gas-phase dissociative electron attachment e⁻ + Rh(Me-amd)2 → Rh(Me-amd)⁻ + Me-amd, Me-amd: N,N'-dimethylacetamidinato | PBE0-D3(BJ)//ωB97X-D3(BJ) (remark: not checked against measurements; a ground state's spin is unsure) | 0 K thermochemical limit for the reaction 3.55 eV
monoclinic CuAl (space group No. 12), 0.2 at.% excess Cu, monoclinic angle β = 125° | PBEsol + dilute-defect thermodynamics (remark: the same calculation in r2SCAN missed its lab check on diffusion in compounds; a lower path may exist) | Arrhenius activation energy of D_b for the Al antisite-vacancy pair at 300 °C, including defect formation and migration 2.75 eV | Arrhenius activation energy of D_b for the Cu antisite-vacancy pair at 300 °C, including defect formation and migration 1.92 eV
SiHMe3 adsorbed on hydroxylated α-Al2O3(0001), with 15.3 bridging OH per nm², coverage 0.73 × 10¹⁴ cm⁻², molecular state | r²SCAN+rVV10 | surface deformation energy 0.01 eV | distortion energy of the adsorbate, E_dist,ads 0.01 eV | interaction energy of adsorbate and substrate frozen in their adsorbed geometries -0.45 eV | nonlocal correlation contribution to the adsorption energy (dispersion) -0.26 eV
A-La2O3, interstitial O, charge +1, spin 1/2, about Ci symmetry, nucleus: La with 7 O at 2.29 to 2.73 Å, 2.58 Å from the atom with the most spin, mean of 2 alike | r²SCAN on HSE06 geometries (remark: this charge is never the stable one; the isotropic part lacks core polarization) | ¹³⁹La Fermi contact hyperfine coupling -7.93 MHz | b(¹³⁹La) (A∥ = a_iso + 2b) 1.60 MHz
Si(001)-2x1:H, reaction GeH4(g) + H* → GeH3* + H2(g) (exchange with a surface group; the molecule's Ge atom gives one of its own H atoms to the leaving group, and takes the surface's) at a surface Si atom, surface cell area 2.36 nm² | r²SCAN+rVV10 (remark: not checked against measurements) | activation barrier from the adsorbed state 2.08 eV | ΔE‡ measured from the infinitely separated reactants 1.89 eV | energy barrier of the reverse surface reaction, from adsorbed products 2.21 eV | overall energy barrier including desorption (largest rise from any state to a later one) 2.08 eV
gaseous SbMe⁻, anion of: methylantimony | ωB97M-V//ωB97X-D3(BJ) | multiplicity of the electronic ground state 2
methyl-terminated amorphous SiO2 with residual OH (2.8 Si-CH3 and 1.4 OH per nm²), a model of SiOCH, reaction [CO2]H* + RuO4 → [CO2]ORuO2(OH)* at a full inhibitor layer of HCOOH (bound by HCOOH + OH* → CHO2* + H2O; 1.4 per nm²), less one molecule per cell,, 1.45 nm² surface unit cell | HSE06-D3(BJ)//r²SCAN+rVV10 (remark: not checked against measurements; one patch of a glass that a learned potential made; the slab may have a lower form) | transition-state level, with the zero of energy at the separated reactants 0.29 eV | E_a from the adsorbed state 0.93 eV | reaction energy with the products still adsorbed, referenced to the separated reactants -2.84 eV
CsHg2 (space group Imma), r2SCAN structure, axes a < b < c | r²SCAN + spin-orbit coupling | (ρ₀λ)_a, constant mean free path 27.2 ×10⁻¹⁶ Ω m² | b-axis ρ₀λ figure of merit in the constant-mean-free-path approximation 35.9 ×10⁻¹⁶ Ω m² | product of bulk resistivity and electron mean free path for current along c, with constant mean free path 40.2 ×10⁻¹⁶ Ω m² | ρ·λ (constant-MFP model, with ρ taken as 3/Tr σ) 33.5 ×10⁻¹⁶ Ω m²
gaseous Au(CO), name: carbonylgold | CCSD(T)//ωB97X-D3(BJ) (remark: not checked against measurements) | IE_v 7.90 eV | adiabatic ionization potential 7.53 eV | vertical EA 1.45 eV | adiabatic electron affinity (AEA) 1.82 eV | first VDE of the corresponding monoanion 2.29 eV
monoclinic InGaZnO4 (space group No. 10), vacancy on the In sublattice next to antisite Ga on the Zn sublattice, Ga and Zn ordered in rows, charge -1, spin 1/2, on the In site with 6 O at a mean 2.19 Å, about Cs symmetry, nucleus: In with 6 O at 2.10 to 2.27 Å, 2.22 Å from the atom with the most spin, mean of 2 alike | HSE06 (remark: the isotropic part lacks core polarization) | A(¹¹⁵In) principal value (smallest in magnitude) -76.0 MHz | principal ¹¹⁵In hyperfine coupling constant of intermediate magnitude -77.0 MHz | largest-magnitude principal component of the indium-115 hyperfine interaction -82.9 MHz
Cl in place of Ni at the Σ = 9 (221) symmetric tilt grain boundary (tilt axis [1-10]) in CsCl-type NiAl, substitutional at a Ni site 1.3 Å from the GB plane, one solute per 0.74 nm² | r²SCAN (remark: not checked against measurements) | segregation energy relative to a substitutional site in bulk NiAl (negative = favorable segregation) -1.26 eV
monoclinic HfO2(-111) ALD starting surface with 2.3 terminal hydroxyls and 2.3 bridging hydroxyls (OH) per nm², reaction O-H* + SiMe3(NMe2) → O-SiMe3* + HNMe2 (first ligand exchange), surface cell area 1.31 nm² | rev-vdW-DF2//r²SCAN+rVV10 (remark: not checked against measurements) | E_ads before reaction (negative = bound) -0.98 eV
clean Au(111) single-crystal surface, ordered monolayer of the carboxylic acid C13H26O2 (R-COOH → RCOO* + ½ H2, R = dodecyl), areal density 4.58 nm⁻², 1-molecule supercell | r²SCAN+rVV10 on rev-vdW-DF2 geometries (remark: not checked against measurements; without the herringbone reconstruction) | reaction energy per molecule relative to the uncoated surface and gas-phase molecules (negative = favorable) -0.76 eV | work function of the bare surface 5.25 eV
zinc-blende AlP (space group F-43m), Ru on Al's site | HSE06 | zero-phonon energy for electron capture at a centre of charge +1 1.15 eV | Franck–Condon relaxation energy on electron trapping by the +1 charge state 0.25 eV | mean phonon energy E_ph for capture of an electron by the +1 charge state 39 meV | lower bound on the HR factor for electron capture at charge +1 6.5 | classical nonradiative multiphonon (NMP) barrier for electron capture in charge state +1 0.80 eV | free-to-bound emission peak (radiative electron capture, initial q = +1) 0.90 eV
Ge–O bond scission by HF in water for GeH(GeH3)2–OH (a cluster model of Ge), 3 added explicit waters, c(etchant) = 1 mol/L, along the associative path | B3LYP-D4/C-PCM (remark: this method missed its lab check) | Gibbs free energy rise ΔG (25 °C, between the two barrier-defining points of ωB97M-V) 64.1 kJ mol⁻¹
potassium interstitial in amorphous TiO2, E_F = E_CBM − E_g/2 | r²SCAN (remark: not checked against measurements; a learned potential made the glass) | q of the most stable charge state 1 e
clean (0001) facet of Ru, reaction Al(iBu)3 → AlC4H9* + C4H9* + C4H9* (in which further bonds part too; Al(iBu)3 = triisobutylaluminium), at a gas pressure of 10 Pa, in a 1.57 nm² simulation cell | transition-state theory on rev-vdW-DF2//r²SCAN+rVV10 (remark: this method missed its lab check on sticking probabilities; an upper limit; no saddle was found; other bonds change too) | log10(net TOF / s⁻¹) at 150 °C, without competing reactions 4.3 | log10(net TOF / s⁻¹) at 250 °C, without competing reactions 4.2 | log10(net TOF / s⁻¹) at 350 °C, without competing reactions 4.2 | log10(net TOF / s⁻¹) at 450 °C, without competing reactions 4.1
Si(OEt)4 adsorbed on bare CoSi2(111), ending in a Si-Co-Si trilayer, coverage 0.91 × 10¹⁴ cm⁻², molecular state | r²SCAN+rVV10 | shortest bond from adsorbate Si to surface Co 2.33 Å | shortest bond from adsorbate O to surface Si 1.80 Å | largest Si-O bond length change, adsorbed minus free molecule 0.246 Å | largest C-O bond length change, adsorbed minus free molecule 0.046 Å | largest C-C bond length change upon adsorption -0.010 Å
amorphous indium gallium zinc oxide with an atomic ratio of In:Ga:Zn = 1:3:2, O atom (bonded to 2 Ga and 1 Zn; 3.50 Å from the defect) at an O vacancy holding two H (charge 0; as two H on metals; the missing O was bonded to 2 Ga and 1 Zn; nearest metals Ga at 1.9 Å, Ga at 2.0 Å, Zn at 2.2 Å, Ga at 3.1 Å and Ga at 3.2 Å) | r²SCAN (remark: not checked against measurements; a learned potential made the glass; with the core hole its sign may differ) | O 1s binding energy shift without final-state effects, relative to the O average in the defect-free film 0.40 eV | defect-induced initial-state shift in the O 1s binding energy of the same atom -0.04 eV
amorphous InZnO_x (In/Zn = 1/2), Zn atom (neighbours O at 1.87, 1.99 and 2.04 Å; nearest metal In at 2.66 Å; 3.06 Å from the defect) at an O vacancy holding one H (charge 0; as H on metal; the missing O was bonded to 3 Zn; nearest metals Zn at 1.6 Å, Zn at 1.7 Å, Zn at 2.8 Å, Zn at 3.1 Å and In at 3.2 Å) | LAK on r²SCAN geometries (remark: a learned potential made the glass; this form is never the stable one in HSE06) | l = 0 component of the spin population in the atom's PAW augmentation sphere 0.075 electrons | α minus β p-electron population in the atom's PAW sphere 0.075 electrons | n_d↑ − n_d↓ in the atom's PAW sphere -0.001 electrons
gas-phase addition of SiH4 to WO2Cl2 to form WO(SiH3)(OH)Cl2 | PBE0-D3(BJ)//ωB97X-D3(BJ) (remark: not checked against measurements) | activation enthalpy ΔH‡ at 298 K for the singlet pathway from isolated reactants 143.0 kJ mol⁻¹
Sb-substituted polar orthorhombic ZrO2 with Sb on 12.5% of cation sites and 3.12% of the O sites vacant to compensate it, fully relaxed at zero stress, one Zr28Sb4O62 special quasirandom structure, uniform switching path that exchanges the polar and spacer layers | HSE06 on r²SCAN+rVV10 geometries | theoretical band gap E_g (at the transition state) 3.2 eV
amorphous Si3N4 with 4.3 NH2 and 4.3 NH per nm², reaction [C5H7O2]* + Mo(cht)(CO)3 → [C5H7O2]Mo(cht)(CO)2* + CO (Mo(cht)(CO)3 = tricarbonyl(cycloheptatriene)molybdenum) at a full inhibitor layer of acetylacetone (enol) (bound by Hacac + NH2* → C5H7O2* + NH3; 3.4 per nm²), less one molecule per cell,, 1.16 nm² cell | r²SCAN+rVV10 (remark: an unconfirmed saddle; one patch of a glass that a learned potential made; the slab has a lower form) | d(Mo–O) of the reacting pair at the TS 2.15 Å | d(Mo–C) of the reacting pair at the TS 2.57 Å
reaction W(CF3)Cl5⁺(g) → W(CF3)Cl4⁺(g) + Cl(g) | ωB97M-V//ωB97X-D3(BJ) (remark: not checked against measurements) | dissociation energy at 0 K 1.31 eV
tetragonal (P42/nmc) HfO2 with Ti on 12.5% of the cation sites, stress-free, one quasi-random Hf28Ti4O64 cell | HSE06 on r²SCAN+rVV10 geometries (remark: not checked against measurements; the tetragonal cell is distorted, and is tetragonal only on average) | theoretical band gap E_g (counting any defect levels) 4.9 eV
GaN with 8.33% cation-site Gd doping in the layered-hexagonal (h-BN-type) phase, layers held planar, epitaxial constraint: wurtzite-phase (0001), biaxial strain -1%, single quasirandom configuration, Ga44Gd4N48 | PBEsol (remark: not checked against measurements) | relative energy with respect to the wurtzite film 528.2 meV per formula unit
individual Ti atom on a free-standing 1H-TaS2 monolayer in which O occupies one S site of the upper S plane, adsorption geometry, approach from the underside | rev-vdW-DF2 | net Bader charge of Ti 1.33 e | Hirshfeld spin population of Ti, N↑ − N↓ 0.00 μ_B | total spin moment M_tot 0 μ_B | minimum Ti–S distance 2.23 Å | minimum Ti–Ta distance 2.96 Å
OH-terminated a-MoO3 (4.1 OH/nm²) as a model for molybdenum native oxide, full inhibitor layer of (dimethylamino)trimethylsilane (bound by SiMe3(NMe2) + H* → SiC3H9* + C2H7N), surface cell area 1.46 nm², 2.7 molecules nm⁻² | r²SCAN+rVV10 (remark: this method missed its lab check on layers' densities and losses; one patch of a glass that a learned potential made) | mean ΔE_rxn per molecule -0.91 eV | energy change on re-adsorption of the most loosely bound inhibitor molecule -0.70 eV
substrate-free ZrO2 film 8 cation layers thick, cut parallel to the (100) plane of the tetragonal P42/nmc crystal, hkl in the 3.6 × 3.6 × 5.2 Å cell setting, 1 HF/37 Å² adsorbed on each face | one-shot HSE06 on r²SCAN+rVV10 orbitals and geometries (remark: not checked against measurements; sensitive to the arrangement of H; the k-mesh can miss a band edge) | electron affinity E_vac − E_C (bulk E_C, avg. of both faces) 2.62 eV
amorphous HfO2 on amorphous SiO2, Si atom (bonded to 3 O at 1.69 to 1.78 Å; 1.5 Å from the defect's centre; 2.1 Å into the amorphous SiO2 from the interface) at an O vacancy (charge -1; spin moment 1 μB; 3.1 Å into the amorphous SiO2 from the interface) in a stack | PBEsol ΔSCF on HSE06 geometries (remark: atoms' shifts narrowly missed their lab check; one small model of the interface; the mean of any spin-split line; the frozen core made Si's shifts 12% too large in test molecules; not converged with the cell's size) | Si 2p binding energy shift relative to the average inside the defect-free amorphous SiO2 -1.96 eV
interstitial H in amorphous In-Ga-Zn oxide (In:Ga:Zn = 3:1:1), charge -1, as a hydroxyl whose O is bonded to Ga at 1.85 Å, In at 2.10 Å, with the next O 1.75 Å from H | r²SCAN (remark: a learned potential made the glass; this method's wavenumbers just missed their lab check) | harmonic wavenumber of the O–H stretching mode 3089 1/cm | r(O–H) 0.997 Å | H Bader charge 0.65 e
amorphous In-Ga-Zn oxide (In:Ga:Zn = 5:1:6), In atom (bonded to 6 O; to 5 O without the defect; 3.76 Å from the defect) at an O vacancy (charge 0; the missing O was bonded to 1 In, 1 Ga and 1 Zn; nearest metals Ga at 1.5 Å, Zn at 1.7 Å, In at 2.4 Å, Zn at 3.2 Å and In at 3.7 Å) | r²SCAN (remark: such values missed their lab check, which had only other elements; a learned potential made the glass) | C_Q(¹¹⁵In) 306 MHz | EFG asymmetry parameter η 0.75